Formula & Space group & System & Theory & Remark & ⁵⁵Mn principal hyperfine coupling constant of smallest magnitude [MHz] & Intermediate-magnitude principal value of the ⁵⁵Mn hyperfine tensor [MHz] & A(⁵⁵Mn) principal value of largest magnitude [MHz] & Core-polarization contribution to the ⁵⁵Mn isotropic hyperfine constant [MHz] \\
\hline
wurtzite ZnO & P6_3mc & Mn_Zn defect, charge 0, spin 5/2, about C3v symmetry, nucleus: Mn with 4 O at 2.03 to 2.04 Å, part of the defect and with the most spin & HSE06 hybrid DFT & transition-metal guests' couplings missed their lab check; the orbital term is left out, and may be large & -138 & -138 & -138 & -232 \\
wurtzite GaN & P63mc & B on Ga's site next to Mn on Ga's site, charge +1, spin 3/2, about C1 symmetry, nucleus: Mn with 4 N at 1.87 to 1.94 Å, part of the defect and with the most spin & HSE06 hybrid DFT & transition-metal guests' couplings missed their lab check; the orbital term is left out, and may be large & -46.3 & -68.2 & -128 & -261 \\